Calculated properties

Bi cluster with 5 atoms on Ag(111), most stable of the structures adsorbed flat by r2SCAN+rVV10 => minimum Bi-Bi interatomic distance in the cluster 3.06 Å, minimum distance to surface Ag atoms 2.90 Å, net Bader charge of the cluster 0.41 e, total Hirshfeld spin moment of the cluster 0.0 μ_B, metal–support adhesion energy of the whole cluster, with the free cluster held in its adsorbed shape (positive if bound) 7.01 eV
2-atom bismuth cluster supported on bare β-Mo2N(001), most stable of the structures adsorbed flat by GGA-PBEsol => minimum Bi-Bi interatomic distance in the cluster 3.33 Å, minimum distance to surface N atoms 2.50 Å, net Bader charge of the cluster -0.17 e, total Hirshfeld spin moment of the cluster 0.0 μ_B, metal–support adhesion energy of the whole cluster, with the free cluster held in its adsorbed shape (positive if bound) 5.91 eV